First-principles data

We ran Boltzmann equation in r2SCAN+rVV10, with Li's mass set to 63.5 on chalcopyrite lithium aluminum telluride (temperature: 300, mass of: Li, mass: 63.5) and found that its directionally averaged κL at 300 K from the r2SCAN phonon BTE with one element's mass altered is 3.68 W m⁻¹ K⁻¹, its phonon thermal conductivity κph in the highest-κ direction at 300 K, from the Boltzmann equation with r2SCAN and a modified mass for one element is 4.12 W m⁻¹ K⁻¹, its lattice thermal conductivity along the least conductive direction at 300 K (BTE, r2SCAN, one element's atomic mass modified) is 3.45 W m⁻¹ K⁻¹, its r2SCAN-BTE phonon thermal conductivity anisotropy factor (highest/lowest direction) at 300 K after changing the atomic mass of one element is 1.19, its isotopically pure average lattice thermal conductivity at 300 K (r2SCAN, BTE, one element's mass changed) is 3.75 W m⁻¹ K⁻¹ and its r²SCAN BTE mode-averaged phonon linewidth normalized by frequency at 300 K with mass substitution on one element is 1.16 %. We ran r2SCAN+U on NaMn3C4O12 (R32, No. 155) and found that its Λ50 (r2SCAN+U phonon BTE, 300 K) is 3.4 nm and its four-phonon contribution to the total scattering rate of heat-carrying phonons at 300 K (BTE, r2SCAN+U) is 28.2 %. We ran r²SCAN on AlTa6C4 (Cmcm, No. 63) and found that its electron-phonon resistivity at 300 K is 76 uOhm cm. We ran r²SCAN on Lu2MnS4 (Fd-3m) and found that its shear elastic modulus is 29 GPa and its modulus of elasticity is 76 GPa. We ran HSE06 on Ag2SrGeSe4 (I222, No. 23) and found that its calculated electronic band gap is 0.7 eV. We ran HSE06 on GaInCuAgTe4 (I-4, No. 82) and found that its highest principal lattice thermal conductivity at 300 K from the Peierls–Boltzmann equation with the HSE06 hybrid functional is 3.81 W m⁻¹ K⁻¹. When Nb5Sb4 (I4/m, No. 87) is calculated with r²SCAN, the theoretical density is 8.18 g/cc, the ΔE vs. competing phases is -24 meV/atom, the cohesion energy is 5.07 eV atom⁻¹ and the DOS at EF is 0.46 per eV per atom. Experiment gives it a density of 8.17 g/cm³. When Pd2CaSi (Pnma, No. 62) is calculated with r²SCAN, the shear elastic modulus is 42 GPa and the modulus of elasticity is 111 GPa.